Calculated properties

According to r2SCAN+rVV10, CaIn2SnTe4 (P2/m) has a ħω_p of 2.77 eV, an rms Fermi velocity ⟨v_F²⟩^(1/2) of 4.22 ×10⁵ m/s, a ρ0 × λ of 32.1 ×10⁻¹⁶ Ω m², an ωp,min of 2.32 eV, a max. plasma freq. of 3.09 eV and a ρλ product along the best axis of 27.2 ×10⁻¹⁶ Ω m².